Simulation summary

tetragonal Ta3Mo4 (0 0 1) (I4/mmm, #139), slab thickness = 11.2 Å / DFT-PBEsol / surface energy per unit area: 4.20 J/m2
monoclinic Ca3PdCu (0 1 0) (P2_1/m, #11), slab thickness = 8.3 Å / PET-MAD-S 1.6 (machine-learned potential) / surface energy per unit area: 0.83 J/m2
cubic TiMnFeCo (1 1 0) (F-43m, #216), slab thickness = 4.0 Å / SevenNet-0 (machine-learned potential) / surface energy per unit area: 1.75 J/m2
trigonal MnFeCoNi (11-20) (P3m1, #156), slab thickness = 4.9 Å / PET-OMat-S (machine-learned potential) / surface energy per unit area: 2.48 J/m2
orthorhombic Sc3As2 (0 1 0) (Pnma, #62), slab thickness = 3.9 Å / DFT (r2SCAN) / surface energy per unit area: 1.48 J/m2
orthorhombic CaLa2Ni2 (1 1 0) (Cmmm, #65), slab thickness = 12.1 Å / MACE-MPA-0 (machine-learned potential) / surface energy per unit area: 0.68 J/m2
tetragonal HfRh2Al5 (1 0 0) (I4/mmm, #139), slab thickness = 6.1 Å / DFT (r2SCAN) / surface energy per unit area: 2.01 J/m2
hexagonal Sc3RhIn3Sn2 (10-10) (P-62m, #189), slab thickness = 12.7 Å / r2SCAN+SOC (remark: doubtful: it includes the strain energy of another functional's geometry) / surface energy per unit area: 0.81 J/m2
AlSiO3 (P-31m), (10-10) surface, 4.1 Å film / r2SCAN+D4 / surface energy per unit area: 1.72 J/m2
orthorhombic SnPtO4 (1 0 0) (Cmmm, #65), slab thickness = 16.3 Å / HSEsol (remark: doubtful: it includes the strain energy of another functional's geometry) / surface energy per unit area: 1.95 J/m2
tetragonal ordered ZnSn0.5Si0.5As2 (1 0 0) (I-42m, #121), slab thickness = 14.2 Å / DFT (r2SCAN) / surface energy per unit area: 0.86 J/m2
orthorhombic ordered Cd0.5Zn0.5S (1 1 0) (Pmn2_1, #31), slab thickness = 13.7 Å / r2SCAN+rVV10+SOC (remark: doubtful: it includes the strain energy of another functional's geometry) / surface energy per unit area: 0.53 J/m2